BEEF-vdW on rescaled rev-vdW-DF2 geometries gives one Si atom filling a monovacancy 3.8 Å beneath the Ir(100) surface (remark: the same calculation in rev-vdW-DF2 missed its lab check on pure metals; the real surface reconstructs, unlike this one) an E_f(Si_Ir) with respect to solid Si and Ir of -0.20 eV.